Simulation summary

According to LDA, a 2D sheet of Al₂SeS has a valence band maximum below the vacuum level of 6.26 eV.
At the GGA-PBEsol level, the (112̄0) surface plane of Cd₂STe in P3m1, trigonal (6.5 Å film) shows a valence band maximum below the vacuum level of 5.64 eV.
At the LAK level, a sheet of GeSb2STe3 in R3m (1 layer) (remark: doubtful) shows a valence band maximum below the vacuum level of 4.88 eV.
In experiments on CdSe (wurtzite, P63mc), the ionisation energy is 6.62 eV ((110) face, photothreshold). At the GGA-PBEsol level, the (110) surface plane of zinc blende cadmium selenide (6.5 Å film) shows a valence band maximum below the vacuum level of 5.61 eV.